Crystal	Theory	Remark	Result
the Σ25 (534)[11-2] symmetric tilt grain boundary in fcc Ir	RPBE	the same calculation in r2SCAN missed its lab check	interfacial energy of the grain boundary 1.448 J/m²
symmetric Σ13 (510) [001] tilt boundary in BCC tungsten	DFT (PBEsol)	the same calculation in r2SCAN missed its lab check	interfacial energy of the grain boundary 2.357 J/m²
the Σ11 (441)/(-2-25)[1-10] asymmetric tilt grain boundary in bcc Mo	r2SCAN meta-GGA	this method missed its lab check	specific grain boundary energy 2.193 J/m²; ΔV/A 0.26 Å
Σ3 (112)[1-10] symmetric tilt grain boundary in fcc Al	DFT (PBEsol)	the same calculation in r2SCAN missed its lab check	interfacial energy of the grain boundary 0.426 J/m²